Computed values

Formula, Symmetry, Case, Theory, Remark, Surface energy σ [J/m²]
(100) Na₂LiTe₃ surface, Cmcm, 21.1 Å thick film, GGA-PBEsol, -, 0.3
(11-20) MgCd₃Se₂Te₂ surface, P3m1, 11.3 Å thick film, GGA-PBEsol, doubtful: it includes the strain energy of another functional's geometry, 0.3